formula & system & theory & remark & core-level Ir 4f7/2 binding energy (from the Fermi level, calibrated to one measured line) [eV] & core-level Ir 4f7/2 binding-energy shift (relative to the substrate's own line) [eV] \\
\hline
clean Ir(111) & surface Ir atom (bonded to H and 9 Ir, and to C of the adsorbate; level with the adsorbate-free surface's top heavy atom) beside intact adsorbed RuCp2, at a coverage of 0.98/nm² & PBEsol ΔSCF on r²SCAN+rVV10 geometries & its lab check passed, but had no case like this; partly dissociated, with a bond stretched by over 18%; at best metastable, as a reacted form is lower & 60.54 & -0.27 \\